DFT results

Task: estimate the MACE-MPA-0 (machine-learned potential) result for NiPt2RuSi4 (Pm).
Answer: E_form -0.64 eV/atom

Q: What does OFR2 give for AgLaNSn (Cmcm) (remark: doubtful: it includes the strain energy of another functional's geometry)?
A: The E_form is -0.30 eV/atom.

Task: estimate the PET-OMAD-S (machine-learned potential) result for Br6HfHg3Se2 (P21/c) (sheared by +1.12% between the [100] and [010] axes).
Answer: elastic strain energy 0.130 meV per atom and shear stress component 0.130 GPa

Q: What does r2SCAN give for Na2PbGe2Te4 (C2/m)?
A: The conduction-band effective mass is 0.21 m_0.